Task: estimate the hybrid DFT (HSE06) result for 2H-barium nickelate (space group P6₃/mmc) ((0001) biaxial strain, ε_∥ = +2%, ε_⊥ = 0) (remark: doubtful: two programs disagree under PBEsol).
Answer: energy difference ΔE with respect to the unstrained lattice 6.596 meV atom⁻¹

Q: What does PET-OMAD-S (machine-learned potential) give for BaSr₃SeTe₃ (space group Amm2) (+2% (010) biaxial strain)?
A: The energy difference ΔE with respect to the unstrained lattice is 7.567 meV atom⁻¹ and the average in-plane normal stress (+ tensile, − compressive) is 1.614 GPa.